GaSn2Sb in I-42d, (110) surface, 4.5 Å film / PBEsol / surface formation energy 0.54 J/m2
NaAlF4 (sodium aluminum fluoride) in Cmcm, No. 63, (110) facet, 10.6 Å thin film / PET-MAD-S 1.6 (machine-learned potential) / surface formation energy 0.69 J/m2
Cu5Al2 intermetallic in R-3m, No. 166, (0001) facet, 14.3 Å thin film / r²SCAN+rVV10 (remark: doubtful: it includes the strain energy of another functional's geometry) / surface formation energy 1.89 J/m2
In4GaAsSb4 in Imm2, No. 44, (100) facet, 9.0 Å thin film / HISS (remark: doubtful: it includes the strain energy of another functional's geometry) / surface formation energy 0.50 J/m2
YbNi4P2 (ytterbium nickel phosphide) in P42/mnm, No. 136, (001) facet, 7.1 Å thin film / r²SCAN+rVV10 (remark: doubtful: it includes the strain energy of another functional's geometry) / surface formation energy 2.22 J/m2
CuCdAlTe3 (copper cadmium aluminum telluride) in Cm, No. 8, (010) facet, 6.5 Å thin film / SOGGA (remark: doubtful: it includes the strain energy of another functional's geometry) / surface formation energy 0.38 J/m2
ZrIrP (zirconium iridium phosphide) in Pnma, No. 62, (100) facet, 16.2 Å thin film / r²SCAN+SOC (remark: doubtful: it includes the strain energy of another functional's geometry) / surface formation energy 2.46 J/m2
TaMo10 intermetallic in C2/m, No. 12, (100) facet, 16.8 Å thin film / r2SCAN / surface formation energy 3.48 J/m2